DFT results

At the r2SCAN+rVV10 level, SbO(PO<sub>4</sub>) (space group No. 15) shows a K<sub>0</sub> of 101 GPa.
At the the study of a defect in HSE06 (on r2SCAN's structures) level, F incorporated on the O sublattice (F<sub>O</sub>) in NaAlO<sub>2</sub> (space group No. 122) shows a defect acceptor ionization energy E<sub>A</sub> − E<sub>V</sub> calculated with HSE06 of 5.82 eV.